| formula | method | remark | common logarithm of the rate constant of the forward reaction in s⁻¹ per site, at 200 °C and unit coverages | common logarithm of the rate constant of the forward reaction in s⁻¹ per site, at 300 °C and unit coverages | common logarithm of the rate constant of the forward reaction in s⁻¹ per site, at 400 °C and unit coverages | log10 k_b (s⁻¹ per site, unit coverages) at 300 °C |
|---|---|---|---|---|---|---|
| reaction HfCp2* + H* → Hf(Cp)* + CpH* on Hf/N-terminated HfN(100) | harmonic transition-state theory on RPBE//rev-vdW-DF2 | only an estimate, as no saddle converged | -15.1 | -10.1 | -6.6 | -4.8 |